DFT results

[ωB97X-D3(BJ)] gas-phase ligand exchange between ScHCl2 and AlH3 to form ScH2Cl and AlH2Cl: length of the reacting Sc–Cl bond in the first reactant = 2.28 Å, Mayer bond index for the Sc-Cl bond that reacts in the first reactant = 1.05, Hirshfeld partial charge on the Sc atom of the first reactant = 0.71 e, reacting Al-H bond distance in reactant 2 = 1.59 Å, MBO(Al–H) for the reacting bond in the second reactant = 0.95, Al Hirshfeld charge (reactant 2) = 0.49 e